formula, system, method, remark, result
"stepped 4H-SiC(0001) surface with bilayer steps, H-terminated except at the reaction site", "reaction CH3Cl(g) → CH3* + Cl* (dissociative adsorption) at two neighbouring atoms of a step's edge (bare C and bare C), A = 2.62 nm² per surface cell", transition-state theory on rev-vdW-DF2//r2SCAN+rVV10, r2SCAN+rVV10 missed its lab check on barriers; a higher saddle may lie on the way; a spin crossing wasn't calculated, "log10(rate/s⁻¹) per free site from the gas at 1 Torr, 1100 °C 0.0; log10(rate/s⁻¹) per free site from the gas at 1 Torr, 1350 °C 0.5; log10(rate/s⁻¹) per free site from the gas at 1 Torr, 1600 °C 1.0"
a-SiO2 with a surface fluorine concentration of 4.1 at./nm², "etch step (*O)SiF3 + H2O(g) → *OH + SiF3(OH)(g) (H2O breaking the last Si-O back bond; once the site has reacted with 2 HF), Si site with initial Si-F bond lengths of 1.56, 1.57 and 1.57 Å and Si-O of 1.60 Å, cleavage of the 1.60 Å bond, 1.45 nm² surface cell", transition-state theory on HSE06-D3(BJ)//r2SCAN+rVV10 with a ωB97M-V cluster correction, "r2SCAN+rVV10 missed its lab check on barriers; one patch of a glass that a learned potential made; one site of one small amorphous model; the surface is metastable, as it has a lower form", log10(r/s⁻¹) for barrier crossing per vacant site from the gas at 1 Torr and 25 °C -10.2; log10(r/s⁻¹) for barrier crossing per vacant site from the gas at 1 Torr and 250 °C -5.1; log10(r/s⁻¹) for barrier crossing per vacant site from the gas at 1 Torr and 600 °C -2.3; log10(k/s⁻¹) for barrier crossing from the adsorbed state at 25 °C -8.3; log10(k/s⁻¹) for barrier crossing from the adsorbed state at 250 °C 0.2; log10(k/s⁻¹) for barrier crossing from the adsorbed state at 600 °C 4.6
β-phase Si3N4(0001) with surface densities of 6.0 nm⁻² for fluorine and 6.0 nm⁻² for NH, "ligand transfer F* + In(CH3)3 → CH3* + InF(CH3)2, which hands CH3 to a top Si atom (originally bonded to 3 N and 1 F), surface area of 1.50 nm² per cell", transition-state theory on ωB97M-V//r2SCAN+rVV10, r2SCAN+rVV10 missed its lab check on barriers; a higher saddle may lie on the way, "log10(rate/s⁻¹) per free site, from the gas at 1 Torr and 150 °C -17.1; log10(rate/s⁻¹) per free site, from the gas at 1 Torr and 250 °C -14.1; log10(rate/s⁻¹) per free site, from the gas at 1 Torr and 350 °C -12.0; log10(k/s⁻¹) from the adsorbed state at 150 °C -11.0; log10(k/s⁻¹) from the adsorbed state at 250 °C -6.8; log10(k/s⁻¹) from the adsorbed state at 350 °C -4.0"
H-terminated Si(110) (one H per surface Si atom), "etch step (*Si)(*SiH)2SiI + I2(g) → (*Si)(*SiH)SiI2 + *SiHI (I2 breaking the Si-Si chain bond), simulation cell of 1.25 nm²", transition-state theory on HSE06-D3(BJ)//r2SCAN+rVV10 with a ωB97M-V cluster correction, r2SCAN+rVV10 missed its lab check on barriers; a lower path may exist, log10(r/s⁻¹) for barrier crossing per vacant site from the gas at 1 Torr and 25 °C -31.7; log10(r/s⁻¹) for barrier crossing per vacant site from the gas at 1 Torr and 250 °C -17.6; log10(r/s⁻¹) for barrier crossing per vacant site from the gas at 1 Torr and 600 °C -10.0; log10(k/s⁻¹) for barrier crossing from the adsorbed state at 25 °C -27.1; log10(k/s⁻¹) for barrier crossing from the adsorbed state at 250 °C -10.4; log10(k/s⁻¹) for barrier crossing from the adsorbed state at 600 °C -1.6
hydrogen-covered germanium (110) surface, "reaction GaCl3(g) + H* → GaCl2* + HCl(g) (exchange with a surface group; the two bonds swap partners) at a surface Ge atom, A = 1.36 nm² per surface cell", transition-state theory on rev-vdW-DF2//r2SCAN+rVV10, not checked against measurements, "log10(rate/s⁻¹) per free site from the gas at 1 Torr, 300 °C -3.8; log10(rate/s⁻¹) per free site from the gas at 1 Torr, 400 °C -2.9; log10(rate/s⁻¹) per free site from the gas at 1 Torr, 500 °C -2.2; log10(k/s⁻¹) from the adsorbed state at 300 °C 2.3; log10(k/s⁻¹) from the adsorbed state at 400 °C 3.9; log10(k/s⁻¹) from the adsorbed state at 500 °C 5.1"
H-covered Si(001)-2×1, "reaction Ga(CH3)3(g) + H* → Ga(CH3)2* + CH4(g) (exchange with a surface group; the two bonds swap partners) at a surface Ge atom next to Si, 2.36 nm² cell", transition-state theory on r2SCAN+rVV10, not checked against measurements, log10(r/s⁻¹) per free site from the gas at 1 Torr and 400 °C -2.2; log10(r/s⁻¹) per free site from the gas at 1 Torr and 600 °C -1.4; log10(r/s⁻¹) per free site from the gas at 1 Torr and 800 °C -0.8; log10(r/s⁻¹) per free site from the gas at 1 Torr and 1000 °C -0.4; log10(k/s⁻¹) from the adsorbed state at 400 °C 5.9; log10(k/s⁻¹) from the adsorbed state at 600 °C 7.3
clean (110)-oriented InAs surface, "reaction SbH3(g) → SbH2* + H* (dissociative adsorption; SbH2 goes to the In atom and H to the As atom) at two bonded surface atoms (bare In and bare As), A = 1.57 nm² per surface cell", transition-state theory on HSE06-D3(BJ)//r2SCAN+rVV10, r2SCAN+rVV10 missed its lab check on barriers, "log10(rate/s⁻¹) per free site from the gas at 1 Torr, 400 °C 0.4; log10(rate/s⁻¹) per free site from the gas at 1 Torr, 550 °C 0.9; log10(rate/s⁻¹) per free site from the gas at 1 Torr, 700 °C 1.3; log10(k/s⁻¹) from the adsorbed state at 400 °C 5.0; log10(k/s⁻¹) from the adsorbed state at 550 °C 6.5; log10(k/s⁻¹) from the adsorbed state at 700 °C 7.4"
bare monoclinic HfO2(-111), "reaction Si2H6 → SiH3* + SiH3* (dissociative adsorption), in-plane supercell area of 1.31 nm²", transition-state theory on RPBE//r2SCAN+rVV10, r2SCAN+rVV10 missed its lab check on barriers; a barrierless path may exist; a higher saddle may lie on the way; this method's largest rise lies between other states, log10(r/s⁻¹) per free site from the gas at 1 Torr and 100 °C -8.4; log10(r/s⁻¹) per free site from the gas at 1 Torr and 200 °C -6.5; log10(r/s⁻¹) per free site from the gas at 1 Torr and 300 °C -5.3; log10(r/s⁻¹) per free site from the gas at 1 Torr and 400 °C -4.3
"hydroxylated α-Al2O3(0001), with 15.3 bridging OH per nm²", "reaction O-Si(OEt)3* + H2O → O-Si(OH)(OEt)2* + EtOH (co-reactant's ligand exchange; following O-H* + Si(OEt)4 → O-Si(OEt)3* + EtOH; the grafted Si is bonded to one O of the surface), in-plane supercell area of 1.37 nm²", transition-state theory on HSE06-D3(BJ)//r2SCAN+rVV10, r2SCAN+rVV10 missed its lab check on barriers, log10(r/s⁻¹) per free site from the gas at 1 Torr and 100 °C -13.4; log10(r/s⁻¹) per free site from the gas at 1 Torr and 200 °C -10.4; log10(r/s⁻¹) per free site from the gas at 1 Torr and 300 °C -8.4; log10(r/s⁻¹) per free site from the gas at 1 Torr and 400 °C -7.0; log10(k/s⁻¹) from the adsorbed state at 100 °C -10.2; log10(k/s⁻¹) from the adsorbed state at 200 °C -5.7
hydroxylated rutile SnO2 (110) surface with terminal and bridging OH densities of 4.7 and 4.7 nm⁻² respectively, "reaction OH* + NH3 → NH2* + H2O (surface group's replacement), A = 1.29 nm² per surface cell", transition-state theory on rev-vdW-DF2//r2SCAN+rVV10, not checked against measurements; sensitive to the slab's thickness, "log10(rate/s⁻¹) per free site from the gas at 1 Torr, 100 °C -20.1; log10(rate/s⁻¹) per free site from the gas at 1 Torr, 200 °C -15.5; log10(rate/s⁻¹) per free site from the gas at 1 Torr, 300 °C -12.4; log10(rate/s⁻¹) per free site from the gas at 1 Torr, 400 °C -10.3; log10(k/s⁻¹) from the adsorbed state at 100 °C -16.5; log10(k/s⁻¹) from the adsorbed state at 200 °C -10.5"